First-principles data

Within DFT-PBEsol, AuSi2N3 (Cmc21) (-1.2% equibiaxial strain in (100)) is found to have a strain energy of 3.600 meV atom⁻¹ and a mean biaxial stress (tension positive) of -3.869 GPa.
Within BLYP, Hf2Rh (I4/mcm) (remark: without LO-TO splitting) is found to have a highest optical phonon frequency at Γ of 202 cm^-1.
YAl3O6 (R3) was studied in PET-OMat-S (machine-learned potential) (remark: without LO-TO splitting), where its highest optical phonon frequency at Γ equals 720 cm^-1.
Pt (platinum) was studied in GFN1-xTB (tight binding), where its elastic modulus C11 equals 197.5 GPa, its elastic modulus C12 equals 192.2 GPa and its elastic modulus C44 equals -33.40 GPa. When it is measured, the C11 is 347 GPa (cubic, single crystal, 298 K), the C12 is 251 GPa (fcc) and the C44 is 76.5 GPa (single crystal, 300 K).
Within rev-vdW-DF2, MoReTe4 (P-6m2) is found to have a ρ of 8.586 g/cc, an average nearest-neighbor distance of 2.718 Å, a unit-cell edge length a of 3.594 Å, a c-axis lattice parameter of 13.71 Å and a ⟨dNN⟩ (Te site, 3-fold coordination) of 2.718 Å.
Within DFT-r2SCAN, MnCo2Ge (Fm-3m) is found to have an atomic volume of 12 Å3/atom.
Within DFT-PBE, AlIn3O6 (R3) (-3% biaxial strain in the (10-10) plane) is found to have a strain energy of 18.83 meV atom⁻¹ and a mean biaxial stress (tension positive) of -8.316 GPa.
Within DFT-PBEsol, Ba2ZrTiS6 (P-3m1) (-2.4% equibiaxial strain in (11-20)) is found to have an atomic volume of 23 Å3/atom.
Within HSE06@PBE, Ga2CS (P3m1) (+3.6% equibiaxial strain in (10-10)) is found to have a computed energy gap of 1.7 eV.
WMo2Ni2 (C2/m) was studied in DFT-PBE, where its atomic volume equals 14 Å3/atom.
Within DFT-PBEsol, ThTi2O6 (thorium titanate) (C2/m) (uniaxially strained by +3% along [001]) (remark: doubtful) is found to have an electron effective mass of 1.66 m0.
Within DFT-PBEsol, SnPbGe2 (Pmm2) is found to have a mean magnitude of the group velocity on the Fermi surface of 9.288 10⁵ m/s.
Within GFN1-xTB (tight binding), InGa6AlN8 (Cm) (uniaxially strained by +1.5% along [100]) is found to have a strain energy of 1.371 meV atom⁻¹ and a uniaxial stress (+ tensile, − compressive) of 2.191 GPa.
VPtTe4 (P2/m) (at 8 GPa) was studied in PET-OMat-S (machine-learned potential), where its atomic volume equals 23 Å3/atom.
Within optB88-vdW, alpha-aluminum oxide (-2.4% equibiaxial strain in (0001)) is found to have an electron effective mass of 0.39 m0.
PbGeCSi (P3m1) (-1.2% biaxial strain in the (0001) plane) was studied in PW91 (remark: doubtful: it includes the strain energy of another functional's geometry), where its strain energy equals 11.42 meV atom⁻¹.
NbTaRuCo5 (Pmm2) (at 7.5 GPa) was studied in WC, where its average DOS within approximately ±0.2 eV of the Fermi level equals 0.961 states/eV per atom.
CdZn3O4 (C2/m) was studied in SevenNet-l3i5 (machine-learned potential), where its softest optical mode frequency at q = 0 (negative if unstable) equals 86.11 cm^-1.
Within SevenNet-l3i5 (machine-learned potential), BaAl2 (Fd-3m) is found to have an atomic volume of 26 Å3/atom.
Within vdW-DF, LiZnH2 (P4/mmm) is found to have a formation enthalpy of 0.0 eV per atom.
Within MS2, NaSb (F-43m) (remark: doubtful: it includes the strain energy of another functional's geometry) is found to have an energy per atom referenced to the P21/c structure of 1086 meV atom⁻¹.
Within DFT-r2SCAN, MoSi2-type Hf2Cu (I4/mmm) is found to have an average DOS within approximately ±0.2 eV of the Fermi level of 0.469 states/eV per atom and a mean magnitude of the group velocity on the Fermi surface of 3.963 10⁵ m/s.
NbCrGe (P-62m) (uniaxially strained by +4.5% along [0001]) was studied in DFT-PBEsol, where its strain energy equals 13.62 meV atom⁻¹ and its uniaxial stress (+ tensile, − compressive) equals 6.895 GPa.
MoCu2Al (F-43m) was studied in DFT-PBE, where its formation enthalpy equals 0.2 eV per atom.